{"compound": "P2Pd3S8", "space_group": "P-3m1", "system": "+3% uniaxial strain along [1-100]", "method": "PBE+D3(BJ)", "ε(0)": 8.0}
{"compound": "GaInS2", "space_group": "P-6m2", "method": "PBE+D3(BJ)", "remark": "doubtful", "ε(0)": 9.6}
{"compound": "HfSiC2", "space_group": "P63mc", "method": "PBE", "remark": "doubtful", "ε(0)": 18.4}
{"compound": "Ga2AlInO6", "space_group": "R3", "method": "PBE", "ε(0)": 15.0}
{"compound": "Al3P2As", "space_group": "P3m1", "system": "-2.4% biaxial strain in the (0001) plane", "method": "PBEsol", "ε(0)": 10.7}
{"compound": "AlLiO2", "space_group": "P41212", "system": "-1.6% biaxial strain in the (001) plane", "method": "PBEsol", "ε(0)": 6.1}
{"compound": "NNbO", "space_group": "I41md", "system": "at 16 GPa", "method": "PBE", "ε(0)": 52.8}
{"compound": "AlInN2", "space_group": "R-3m", "system": "+2.25% uniaxial strain along [0001]", "method": "LDA", "ε(0)": 29.7}
{"compound": "MgZnO2", "space_group": "R-3m", "system": "-2.4% biaxial strain in the (0001) plane, other dimensions held", "method": "PBE", "ε(0)": 14.7}
{"compound": "rock-salt ClCs", "space_group": "Fm-3m", "system": "+1% biaxial strain in the (001) plane", "method": "PBEsol", "ε(0)": 6.3, "lab value": "unstrained ClCs (Pm-3m): static permittivity = 7.2 (table mostly at 300 K)"}
{"compound": "C5GeSi4", "space_group": "R3m", "method": "PBE", "ε(0)": 10.7}
{"compound": "dolomite-type B2O6SnSr", "system": "+3% biaxial strain in the (0001) plane", "method": "PBE", "ε(0)": 10.4}
{"compound": "GaAl3P4", "space_group": "Cm", "system": "on the lattice of GaAl3As4", "method": "PBEsol", "ε(0)": 12.2}
{"compound": "CdS2Zn", "space_group": "P3m1", "system": "+1.5% biaxial strain in the (0001) plane", "method": "PBE", "remark": "doubtful", "ε(0)": 10.4}
{"compound": "In2Te5", "space_group": "I4/m", "system": "+2.25% uniaxial strain along [001], other dimensions held", "method": "PBEsol", "remark": "doubtful", "ε(0)": 24.1}
{"compound": "CsRbI2", "space_group": "P-3m1", "method": "PBEsol", "ε(0)": 5.5}
{"compound": "MoS2Se2W", "space_group": "P-6m2", "method": "PBE+D3(BJ)", "remark": "doubtful", "ε(0)": 13.3}
{"compound": "half-Heusler GePtTi", "space_group": "F-43m", "method": "PBE", "ε(0)": 24.9}
{"compound": "ScAlN2", "space_group": "P3m1", "method": "PBE", "ε(0)": 11.9}
{"compound": "α-TeO2", "space_group": "P41212", "system": "-1.2% uniaxial strain along [110]", "method": "PBEsol", "ε(0)": 25.9, "lab value": "unstrained TeO2 (P41212): static permittivity = 23.44 (single crystal)"}
{"compound": "GeN2OSi", "space_group": "P21", "system": "+1.5% biaxial strain in the (010) plane", "method": "PBEsol", "ε(0)": 6.9}
{"compound": "ClFSr", "space_group": "P4/nmm", "system": "on the lattice of BaFCl", "method": "PBE", "ε(0)": 34.5}
{"compound": "NaHF2", "space_group": "R-3m", "method": "PBEsol", "ε(0)": 4.5}
{"compound": "LaLuO3", "space_group": "P3m1", "method": "PBE", "ε(0)": 23.6, "lab value": "LaLuO3 (perovskite, Pnma): static permittivity = 22 (single crystal)"}